Calculated properties

- Y2ScAlO6 [R-3, rhombohedral]: DFT-PBEsol elastic constant C13 59.70 GPa, elastic constant C33 244.0 GPa, elastic constant C44 60.36 GPa, Poisson's ratio (Hill average) 0.281, longitudinal speed of sound in a polycrystal 7.132 km/s, transverse speed of sound in a polycrystal 3.935 km/s
- InSnCu4 [F-43m, cubic], on the lattice of InNbCu4: optB88-vdW calculated band gap 0.00 eV
- NaAg3Br3I [P4/mmm, tetragonal]: DFT-PBEsol volume 24.6 Å³ per atom
- SrZrN2 [P4/nmm, tetragonal], on the lattice of SrTiN2: hybrid DFT (HSE06) calculated smallest direct gap 2.079 eV
- ordered Ta0.5Nb1.5Se [P4mm, tetragonal]: HSE03+SOC calculated band gap 0.00 eV
- CdSnSe2 [P4/mmm]: hybrid DFT (HSE06) (remark: without LO-TO splitting) highest zone-center phonon 119 cm⁻¹
- MgAg2GeS4 [P-42m, tetragonal]: r2SCAN+rVV10 volume 22.1 Å³ per atom
- Zr2S3Se [Pm]: r2SCAN+rVV10 mean distance from the Zr site to its 6 nearest neighbours 2.597 Å